DFT results

r2SCAN+rVV10 gives the reaction In* + 3 F* + THF(g) → In vacancy + InF3(THF)(g) at a top In atom (originally bonded to 6 F) on InF₃(01-12) (1.17 nm² surface cell) (remark: not checked against measurements) an overall ΔE per removed atom of 3.67 eV.
HSE06-D3(BJ)//r2SCAN+rVV10 predicts that the reaction Sc* + 3 F* + 2 H(Me2amd)(g) → Sc vacancy + ScF(Me2amd)2(g) + 2 HF(g) (Me2amd = N,N'-dimethylacetamidinate) at a top Sc atom (originally bonded to 6 F) on sixfold-coordinated site on ScF₃(100) (1.62 nm² surface cell) (remark: r2SCAN+rVV10 missed its lab check on which materials etch; includes a rearrangement of the surface; the vacancy's form may be peculiar to r2SCAN+rVV10) has an overall ΔE per removed atom of 5.34 eV.